Computed values

When one H2 molecule in a-Ta2O5 (at one cell's bottleneck, in a ring of 6 Ta and 6 O atoms, centred 1.74 Å from the nearest atom of the undisturbed glass, closest contact H to O 2.11 Å) is calculated with transition-state theory on r2SCAN+rVV10 (remark: not checked against measurements; a learned potential made the glass; bonds of the glass change; uncertain by an order of magnitude or more; a real film may be far more permeable), the log10 of the permeability in mol/(m s Pa) (that cell's, dilute gas, 25 °C) is -38.6, the log10 of the permeability in mol/(m s Pa) (that cell's, dilute gas, 200 °C) is -29.2 and the log10 of the permeability in mol/(m s Pa) (that cell's, dilute gas, 400 °C) is -24.4. We ran HSE06 on interstitial N in monoclinic ZrO2 [P21/c] (charge -2, spin 1/2, about C1 symmetry, nucleus: O with 4 Zr at 2.14 to 2.28 Å, 2.89 Å from the atom with the most spin) (remark: this charge is never the stable one) and found that its principal ¹⁷O hyperfine value (smallest in size) is -2.60 MHz, its principal ¹⁷O hyperfine value (middle in size) is -2.75 MHz, its principal ¹⁷O hyperfine value (largest in size) is -7.52 MHz and its core-polarization part of the isotropic ¹⁷O hyperfine coupling is 1.03 MHz. We ran HSE06-D3//r2SCAN+rVV10 on atomic H adsorbed on bare Ge(111), with adatoms and rest atoms (2×2) (coverage 0.60 per nm²) (remark: the same calculation in r2SCAN+rVV10 missed its lab check; the gap nearly closes, so it's sensitive to the cell and method) and found that its adsorption energy (negative if bound) is -2.66 eV and its adsorption energy (against half a free H2 molecule) is -0.40 eV. We ran dielectric-dependent range-separated hybrid r2SCAN on Se_i (within the layer) in free-standing monolayer MoSSe (Janus 2H) and found that its most stable charge with Fermi level in mid gap is 0.00 e, its highest stable charge is 2 e and its lowest stable charge is -1 e.